DFT results

Eu₂AlTaO₆ [Fm-3m] by r2SCAN => E_form -3.33 eV atom⁻¹